DFT results

Formula  Space group  Functional  Result
TaMoN₂  #123  PBE  magnetization M 0.0 μB/atom
yttrium(III) telluride  #71  r2SCAN  enthalpy of formation -1.6 eV per atom
Na₂Pd₄Pt₃S₈  #71  r2SCAN+rVV10  enthalpy of formation -0.6 eV per atom
U₅CS₃  #193  r2SCAN  site magnetic moment (max.) 2.17 μB; μ_0M_s 0.19 T; absolute spin polarisation at the Fermi level 65 %